Calculated properties

LAK ΔSCF on r2SCAN geometries gives the nearest metal to an H on metal at an O vacancy holding one H (charge -1; with two electrons trapped on metals) in melt-quenched amorphous InGaZnO₄ (quench rate 270 K/ps) (remark: not checked against measurements; a learned potential made the glass; without the cell's charged background, about 0.2 eV higher per unit of positive charge; most sites may ionize in a larger cell; most sites include a lasting rearrangement of the glass; most sites are probably less stable than at charge +1) a mean shift in Zn 2p core-electron binding energy (ΔCEBE) across 7 sites where the atom is zinc, measured from that element's average in the defect-free film of 0.24 eV, a lowest Zn 2p chemical shift from the mean zinc binding energy in the defect-free film (7 sites where the atom is zinc) of 0.00 eV and a Zn 2p BE shift vs. the defect-free film's Zn mean (highest of 7 sites occupied by Zn) of 0.67 eV.